First-principles data

DFT (r2SCAN) predicts that cubic perovskite BaMoO$_{3}$ (at 15 GPa) has a lowest zone-center optical phonon frequency (negative if imaginary) of 165.9 1/cm.

DFT (PBEsol) predicts that BaSrZr$_{2}$O$_{6}$ (No. 38) (+1% uniaxial strain along [001]) (remark: doubtful) has a harmonic average of the effective mass of holes over crystal directions of 1.353 m0.

DFT (PBEsol) predicts that SnGeO4 (P21/c) (+1.6% biaxial strain in the (001) plane) has a lattice constant a of 4.986 Å, a unit-cell parameter b of 4.989 Å, a c of 4.871 Å, a mass density of 7.008 g cm⁻³, a mean distance to the closest neighbouring atom of 1.932 Å and a min. Ge–1NN distance of 1.879 Å.

DFT (LDA) gives LiAg$_{2}$ (No. 10) (+1% uniaxial strain along [010]) a mean atomic volume of 15.0 Å3/atom.

DFT (PBEsol) predicts that Ti$_{2}$Co$_{2}$NiSi$_{4}$ (No. 156) (-1.5% biaxial strain in the (11-20) plane) has a computed E$_{gap}$ of 0.00 eV.

DFT (r2SCAN) predicts that Cd2Zn2S3Te (Pmmm) has a mean atomic volume of 20.6 Å3/atom.

PET-MAD-S 1.6 (machine-learned potential) gives InGaPAs (No. 160) (+0.75% biaxial strain in the (0001) plane) an energy difference ΔE with respect to the unstrained lattice of 1.106 meV atom⁻¹ and a mean in-plane stress (negative in compression) of 0.963 GPa.

DFT (r2SCAN) gives Ge7Si (P3m1) a stiffness matrix element C33 of 176.2 GPa, a stiffness matrix element C44 of 48.69 GPa, a VRH Poisson's ratio of 0.194, an empirical Vickers hardness estimate of 8.694 GPa, a polycrystalline longitudinal sound velocity of 5.524 km s⁻¹ and a polycrystalline transverse sound velocity of 3.404 km s⁻¹.